DFT results

* GeSi5 (I-4m2), -2.4% uniaxial strain along [001], other dimensions held: r2SCAN energy relative to the unstrained cell 6.140 meV/atom, uniaxial stress, positive in tension -3.966 GPa
* Cs<sub>3</sub>H<sub>2</sub>F (Immm, orthorhombic), -0.75% equibiaxial strain in (001): r2SCAN+D3(BJ) energy relative to the unstrained cell 0.286 meV/atom, mean in-plane stress, positive in tension -0.208 GPa
* LaCuO2 (P63/mmc), +1% biaxial strain in the (0001) plane: TM energy relative to the unstrained cell 1.577 meV/atom, mean in-plane stress, positive in tension 1.712 GPa
* Mg<sub>2</sub>BeS<sub>3</sub> (Cc, monoclinic), strained +3% in shear between [010] and [001]: PET-OMat-S+D3(BJ) (machine-learned potential) energy relative to the unstrained cell 1.894 meV/atom, shear stress 1.052 GPa
* HgInPTe (R3m, rhombohedral), +3% equibiaxial strain in (10-10): r2SCAN energy relative to the unstrained cell 15.15 meV/atom, mean in-plane stress, positive in tension 2.630 GPa
* ScInAl<sub>2</sub>N<sub>4</sub> (P-4m2, tetragonal), +1.6% equibiaxial strain in (001): PBEsol energy relative to the unstrained cell 3.344 meV/atom, mean in-plane stress, positive in tension 2.628 GPa
* TiCo2Ge (Fm-3m), +1% biaxial strain in the (110) plane: PET-OMat-S (machine-learned potential) energy relative to the unstrained cell 2.481 meV/atom, mean in-plane stress, positive in tension 3.114 GPa
* Tl<sub>2</sub>SiSe<sub>3</sub> (P-1, triclinic), (001) in-plane biaxial strain of -2.4%, no out-of-plane cell relaxation: r2SCAN energy relative to the unstrained cell 4.624 meV/atom, mean in-plane stress, positive in tension -1.130 GPa
* Ca2PF (Pmmn), +1% biaxial strain in the (001) plane: r2SCAN+D3(BJ) energy relative to the unstrained cell 1.470 meV/atom, mean in-plane stress, positive in tension 1.109 GPa
* TeO<sub>2</sub> (C2, monoclinic), (100) in-plane biaxial strain of +3%, no out-of-plane cell relaxation: PET-OMAD-S+D3(BJ) (machine-learned potential) (remark: doubtful: it relaxed to a cell whose proportions differ from the given one's by over 8%) energy relative to the unstrained cell 9.330 meV/atom, mean in-plane stress, positive in tension 3.280 GPa
* Rb<sub>2</sub>ZnGeSe<sub>4</sub> (I-42m, tetragonal), -3% equibiaxial strain in (100): r2SCAN+rVV10 energy relative to the unstrained cell 11.66 meV/atom, mean in-plane stress, positive in tension -2.356 GPa
* Ge<sub>3</sub>Se<sub>4</sub>O<sub>2</sub> (P1, triclinic), -1.2% equibiaxial strain in (010): LDA energy relative to the unstrained cell 1.476 meV/atom, mean in-plane stress, positive in tension -0.903 GPa
* YScAlN<sub>3</sub> (P3m1, trigonal), ε_[0001] = -1%, uniaxial: PET-OMat-S (machine-learned potential) energy relative to the unstrained cell 1.358 meV/atom, uniaxial stress, positive in tension -3.736 GPa
* SrPb<sub>3</sub>S<sub>4</sub> (R-3m, rhombohedral), ε_[1-100] = +1%, uniaxial: r2SCAN energy relative to the unstrained cell 0.548 meV/atom, uniaxial stress, positive in tension 0.657 GPa
* ZrSn<sub>2</sub>S<sub>4</sub>Se<sub>2</sub> (P3m1, trigonal), ε_[11-20] = -3%, uniaxial: MACE-MPA-0+D3(BJ) (machine-learned potential) energy relative to the unstrained cell 7.856 meV/atom, uniaxial stress, positive in tension -3.726 GPa
* AlBNP (Pmc21), +3% biaxial strain in the (100) plane, other dimensions held: r2SCAN energy relative to the unstrained cell 25.58 meV/atom, mean in-plane stress, positive in tension 11.21 GPa
* Si (Ia-3), -2% biaxial strain in the (001) plane: r2SCAN energy relative to the unstrained cell 10.54 meV/atom, mean in-plane stress, positive in tension -4.506 GPa
* MgHgZn2Se4 (P-4m2), -1.5% biaxial strain in the (001) plane: r2SCAN+SOC energy relative to the unstrained cell 2.181 meV/atom, mean in-plane stress, positive in tension -0.940 GPa
* CaS (P6<sub>3</sub>/mmc, hexagonal), ε_[11-20] = -1%, uniaxial: PBEsol energy relative to the unstrained cell 0.652 meV/atom, uniaxial stress, positive in tension -0.917 GPa
* Na2MgHgF6 (R3), +1% uniaxial strain along [1-100]: r2SCAN energy relative to the unstrained cell 0.245 meV/atom, uniaxial stress, positive in tension 0.597 GPa
* HfZrMn<sub>4</sub> (F-43m, cubic), ε_[110] = +0.5%, uniaxial: HSE06 (remark: doubtful) energy relative to the unstrained cell 0.256 meV/atom, uniaxial stress, positive in tension 0.874 GPa
* SiC (P4<sub>2</sub>/mnm, tetragonal), -0.8% equibiaxial strain in (001): SCAN energy relative to the unstrained cell 2.295 meV/atom, mean in-plane stress, positive in tension -4.035 GPa
* CsBeBrCl<sub>2</sub> (Cc, monoclinic), ε_[100] = +1.2%, uniaxial: PBEsol energy relative to the unstrained cell 0.228 meV/atom, uniaxial stress, positive in tension 0.194 GPa
* GaAl6BN8 (P-4m2), +2% biaxial strain in the (001) plane: TM energy relative to the unstrained cell 6.896 meV/atom, mean in-plane stress, positive in tension 5.502 GPa